First-principles data

Calculations on InNi$_{2}$O$_{4}$ in #141 with HSE06 (remark: doubtful: the cell's symmetry or starting geometry may have kept it from a lower structure) yield an average DOS within approximately ±0.4 eV of the Fermi level of 0.157 states/eV per atom, a spin polarization P close to the Fermi level of 100 % and a max. atomic spin moment m$_{s}$ of 1.457 Bohr magnetons.